Simulation summary

an individual molybdenum adatom on a two-monolayer pseudomorphic palladium film on W(110) was studied in r²SCAN+rVV10 (remark: not checked against measurements; the adatom is metastable, as it's lower once it enters or rearranges the surface; it may sink or react before it hops; the added element's arrangement is assumed), where its exchange-mechanism migration barrier of the adatom at the surface equals 0.295 eV. Within r²SCAN+rVV10, a single W adatom on Cu(100) with Ir in a quarter of its top layer (remark: not checked against measurements; a lower site may have been missed; the adatom is metastable, as it's lower once it enters or rearranges the surface; it may sink or react before it hops; the adatom is partly embedded, or the surface buckles under it; the added element's arrangement is assumed) is found to have an exchange-mechanism migration barrier of the adatom at the surface of 0.146 eV. Within RPBE, Ni/Mo(100) (single adatom) (remark: the same calculation in r2SCAN+rVV10 missed its lab check on barriers; probably depends on the cell's size) is found to have an exchange-mechanism migration barrier of the adatom at the surface of 1.045 eV. Within r²SCAN+rVV10, a lone W adatom on the Ru-alloyed Al(111) surface, with Ru in 25% of top-layer sites (remark: not checked against measurements; the adatom is metastable, as it's lower once it enters or rearranges the surface; a lower route may have been missed; the adatom is partly embedded, or the surface buckles under it; probably depends on the cell's size; functionals disagree on its spin; the added element's arrangement is assumed) is found to have an exchange-mechanism migration barrier of the adatom at the surface of 0.151 eV.